Simulation summary

Pt_3 on fully CH₃-terminated Si(111) (one CH₃ on each top Si atom), most stable three-dimensional or standing geometry by r2SCAN+rVV10 (remark: may include a change of the surface itself) -> minimum Pt–Pt distance within the cluster 2.46 angstrom, closest contact with a surface H atom 1.77 angstrom, qB(cluster) -1.53 e, cluster-projected net spin moment, Hirshfeld scheme 0.8 Bohr magnetons, adhesion energy from a single-point free-cluster reference at the supported geometry (positive if bound) 2.72 eV
Pca21-phase Hf₀.₅Zr₀.₅O₂ with W on 12.5% and vacancies on 6.25% of the cation sites, the vacancies compensating the dopant charge, cell and ions relaxed to zero stress, single Zr₁₄Hf₁₂W₄O₆₄ SQS cell by r2SCAN+rVV10 (remark: the polar phase is strongly distorted) -> average transverse effective charge Z*T of W 7.01 e, average transverse effective charge Z*T of Hf 5.33 e, average transverse effective charge Z*T of Zr 5.41 e, average transverse effective charge Z*T of O -2.62 e
Rh-substituting Ta at the [001] symmetric tilt Σ5 (310) grain boundary in CsCl-type RhAl, 1 solute atom per 0.84 nm² by DFT-r2SCAN (remark: not checked against measurements) -> Rice-Wang embrittlement energy per solute atom, signed negative for embrittlers and positive for cohesion enhancers, solute not redistributed after cleavage 0.81 eV, segregation-induced change in ideal work of fracture per unit area, solute staying at its as-cleaved site 0.15 J m⁻², ΔE_seg,surf vs substitutional site in bulk RhAl, as-cleaved solute position, negative if bound -1.18 eV
wurtzite AlN, Al-site Zn, q = -1 by DFT-r2SCAN (remark: such values missed their lab check) -> N 1s BE(defective) − BE(pristine), initial state only, 3-atom mean for the lower-valued of 2 kinds of site at 2.0 Å from the defect centre -0.93 eV, initial-state N 1s core-level binding energy shift relative to the pristine crystal for an atom 2.0 Å from the defect center (higher value of 2 inequivalent site types at that distance) -0.84 eV, initial-state chemical shift of the nitrogen 1s binding energy for one atom 3.1 Å from the centre of the defect, referenced to the perfect lattice -0.48 eV
gaseous HfF(OH)2, name: fluorodihydroxohafnium by CCSD(T)//ωB97X-D3(BJ) (remark: not checked against measurements) -> vertical ionization potential 7.15 eV, adiabatic ionisation energy 6.93 eV, EA (vertical) 0.67 eV, electron affinity (adiabatic) 0.77 eV, vertical photodetachment energy of the anion 1.28 eV
polar Pca2₁ phase of Hf₀.₅Zr₀.₅O₂ with 12.5 cat.% La and compensating vacancies on 3.12% of O sites, cell and ions relaxed to zero stress, single Hf₁₄Zr₁₄La₄O₆₂ SQS cell by r2SCAN+rVV10 -> V per cation 34.87 Å³, average anion off-centering along the polar direction, relative to the fluorite sites 0.224 angstrom
Al_W at the (211) twin boundary in C11b WSi₂, 1 solute atom per 0.85 nm² by DFT-PBEsol (remark: not checked against measurements) -> energy change on moving the solute from a substitutional site in bulk WSi₂ to the most stable segregation site -1.45 eV
AlMe3 adsorbed on bare Mo(110), coverage 0.89 per nm², reacted: split into AlC2H6 (on Mo) and CH3 (on Mo), 1 Al-C bond opened by r2SCAN+rVV10 (remark: this method missed its lab check; counts from the monomer, though the vapour can be largely dimers; other products may be lower) -> energy change on reactive adsorption of the gas-phase molecule (negative if exothermic) -2.64 eV
zircon-type HfSiO₄, Hf vacancy, charge -3, spin 1/2, about Cs symmetry, nucleus: O with 1 Si at 1.63 Å and 2 Hf at 2.11 to 2.31 Å, 2.84 Å from the atom with the most spin, mean of 2 alike by DFT-HSE06 (remark: this charge is never the stable one) -> ¹⁷O principal hyperfine coupling constant (smallest in magnitude) -0.26 MHz, intermediate-magnitude principal value of the ¹⁷O hyperfine tensor -0.36 MHz, ¹⁷O A-tensor eigenvalue of largest magnitude -11.4 MHz, core correction A1c to the ¹⁷O Fermi-contact hyperfine coupling 2.79 MHz
an O vacancy with 2 N in place of 2 O beside it near the interface of amorphous HfO2 on amorphous InGa3Zn2O8, 0.2 Å into the amorphous HfO2 from interface 1 by DFT-HSE06 (remark: one site in one model; the glass itself may hold the carrier; includes a wider rearrangement of the stack; this method missed its lab check) -> +2/0 trap level above the valence band edge of amorphous InGa₃Zn₂O₈ 2.64 eV
In-doped wurtzite GaN with In on 41.7% of cation sites, fully relaxed, one Ga₂₈In₂₀N₄₈ SQS, uniform switching through the layered hexagonal (P6_3/mmc) structure by r2SCAN+rVV10 -> average displacement of the anions with respect to the cations 1.321 angstrom, path-averaged effective charge of an anion -2.97 e
InP (F-43m) with Ge on 3.7% of the P sites (7.3×10²⁰ cm⁻³), periodic array of neutral dopants, at the undoped r2SCAN+rVV10 lattice, no spin-orbit coupling by TASK on r2SCAN geometries (remark: not checked against measurements; one dopant per cell can't show mixed charge states) -> free-hole-to-acceptor ratio p/NA 1
isolated slab with 6 metal-atom layers built from bulk ferroelectric Pca21 Hf₀.₅Zr₀.₅O₂ in the (001) orientation, polar axis along c, alternating Hf/Zr layers, uptake of 2 H₂O per 26 Å² on each face, face polarity labels taken from the as-cut slab by r2SCAN+rVV10 (remark: not checked against measurements; the film left that phase as it relaxed, and what it became depends on the search) -> average cation–OH bond length for 2-fold coordinated OH on the negative polar surface 2.10 angstrom, avg. Bader partial charge of OH (bound to 2 cations, negative polar surface) -0.66 e, average cation–H₂O bond length for 1-fold coordinated H₂O on the negative polar surface 2.21 angstrom, ⟨q_Bader⟩ for H₂O coordinated by 1 cation on the negative polar face -0.01 e
H₂O* + O* → 2 OH* on the Co/Si-terminated CoSi₂(110) surface by r2SCAN+rVV10//rev-vdW-DF2 (remark: not checked against measurements) -> reaction energy for separately adsorbed reactants and products -0.24 eV
additional potassium atom in an a-C:H matrix with 36 atomic percent hydrogen, charge state +1, averaged over cells by RPA on r2SCAN's orbitals (remark: not checked against measurements; the glass is a bond-switching model; a lower path may be missing; from 1 of 2 cells) -> correction to the r2SCAN migration barrier, 10 Å from the minimum-energy site 0.01 eV
bare Ir(111) surface, F atom (bonded to Mo; F-Mo 1.84 Å; one of 2 alike) of intact adsorbed MoF6, coverage = 0.98/nm2 by RPBE ΔSCF on r2SCAN+rVV10 geometries (remark: not checked against measurements; partly dissociated, with a bond stretched by over 18%) -> F 1s binding energy shift relative to F bonded to Mo in gas-phase MoF₆ (work function of the adsorbate-free surface added) -4.16 eV
zincblende BAs, B-site Sn, q = +1, defect density 1×10²⁰ cm⁻³, without phonon-carrier scattering by r2SCAN + T-matrix and Boltzmann transport (remark: this method missed its lab check on dopants that give free carriers) -> κL (300 K, boundary MFP 20 nm) 18.0 W m-1 K-1, κL (300 K, boundary MFP 100 nm) 45.4 W m-1 K-1, κL (300 K, boundary MFP 1000 nm) 83.1 W m-1 K-1
gaseous Ir(PF3)4, name: tetrakis(trifluorophosphine)iridium by r2SCAN-D4//ωB97X-D3(BJ) (remark: not checked against measurements) -> vertical ionization potential 8.04 eV, adiabatic ionisation energy 7.06 eV, EA (vertical) 2.71 eV, electron affinity (adiabatic) 3.88 eV, vertical photodetachment energy of the anion 4.70 eV
AlSb in F4̄3m, interstitial Fe by DFT-HSE06 -> nearest-neighbour distance dNN of Fe (neighbour: Al), charge +1 2.69 angstrom, nearest-neighbour distance dNN of Fe (neighbour: Al), charge 0 2.63 angstrom
elementary step AlH₃(N(CH₃)₃)* → AlH₂(N(CH₃)₃)* + H* over the Al-terminated Al₃Ti(110) slab by rev-vdW-DF2 (remark: this method missed its lab check) -> energy barrier for the surface reaction from the adsorbed initial state 0.06 eV, Ea,app (from the gas-phase reactant) -1.40 eV
one Al adatom on free-standing monolayer 1H-MoS₂ with one Mo replaced by Nb by rev-vdW-DF2 on r2SCAN+rVV10 geometries (remark: not checked against measurements) -> trans-sheet penetration energy barrier measured from the as-landed position 5.19 eV
amorphous indium gallium zinc oxide with an atomic ratio of In:Ga:Zn = 1:1:2, O atom (bonded to 1 Ga and 3 Zn at 1.87 to 2.23 Å), quenched, defect-free, sample ID 3 by HSE06 on r2SCAN geometries (remark: such values missed their lab check; a learned potential made the glass) -> ¹⁷O quadrupole coupling C_Q (eQV_zz/h) 3.25 MHz
MoSi2 in I4/mmm, (211) surface, outer planes as cut: Si/Mo/Si/Si at depths of 0.0/0.5/0.9/1.4 Å, axes: 3.2 × 3.2 × 7.9 Å by optB88-vdW//rev-vdW-DF2 (remark: not checked against measurements) -> surface energy σ 2.3 J m⁻²
scission of chemisorbed SiHCl₃ into adsorbed SiHCl₂ and adsorbed Cl on CsCl-type RuSi(110) with Ru/Si termination by RPBE//rev-vdW-DF2 (remark: it probably has a faster way to split; DFT didn't follow the whole path) -> Ea,app (from the gas-phase reactant) 1.49 eV
monoclinic HfO₂ in P2₁/c, Br diffusing interstitially, path: the lowest for long-range travel within one plane, charge +1 by DFT-r2SCAN (remark: not checked against measurements) -> Em 1.71 eV
low-density a-InGaZnO₄ (5.53 g/cm³) with interstitial O, site whose relaxed q = 0 state is a peroxy group, bonds in Å: first O to Ga 1.87 and Zn 1.95, second O to Zn 1.96 and 2.19 by HSE06 (relaxed in HSE06) (remark: a learned potential made the glass; not checked against measurements, and a related check on crystals missed; one site in one model; includes a lasting rearrangement of the glass; the glass itself moved as HSE06 relaxed it) -> effective Hubbard correlation energy U of the defect 0.31 eV
pristine NiAl(110), aniline adsorbed, surface cell area 0.92 nm² by transition-state theory on rev-vdW-DF2//r2SCAN+rVV10 (remark: not checked against measurements) -> Arrhenius desorption activation energy of the intact molecule at 250 °C 0.86 eV, log10 of the molecular desorption rate constant in s⁻¹ at 150 °C 7.2, log10 of the molecular desorption rate constant in s⁻¹ at 250 °C 9.2, log10 of the molecular desorption rate constant in s⁻¹ at 350 °C 10.5, log10 of the molecular desorption rate constant in s⁻¹ at 450 °C 11.4
W(CO)(NH₃) → W(NH₃) + CO (gas phase) by CCSD(T)//ωB97X-D3(BJ) (remark: not checked against measurements) -> bond dissociation energy D_0 1.38 eV
reaction Co(Me-amd)* + H* → Co* + HMe-amd* on Al/Co-terminated CoAl(110), HMe-amd: N,N'-dimethylacetamidine, Me-amd: N,N'-dimethylacetamidinate by RPBE//rev-vdW-DF2 (remark: this method puts whole depositions too far uphill; may include the slab's own magnetism; the program warned about an electronic state) -> reaction energy for separately adsorbed reactants and products 0.42 eV
Ga₂O₃ with an amorphous structure, Ga atom (bonded to 5 O; 3.51 Å from the defect) at an O vacancy (charge 0; the missing O was bonded to 3 Ga; nearest metals Ga at 1.5 Å, Ga at 1.7 Å, Ga at 2.0 Å, Ga at 2.8 Å and Ga at 3.1 Å) by DFT-r2SCAN (remark: such values missed their lab check; a learned potential made the glass) -> ⁷¹Ga quadrupole coupling C_Q (eQV_zz/h) 22.6 MHz, quadrupolar asymmetry 0.46
gaseous PdF2⁻, doublet, anion of: palladium difluoride by ωB97X-D3(BJ) -> zero point energy (ZPE) 0.074 eV
Ru2Al3 in I4/mmm, F trapped at a vacancy of Ru, F next to 5 Al by DFT-r2SCAN (remark: not checked against measurements) -> Eb of interstitial F to the vacancy (no ZPE, Eb > 0 for attraction) 3.15 eV, Eb of interstitial F to the vacancy (with ZPE, Eb > 0 for attraction) 3.16 eV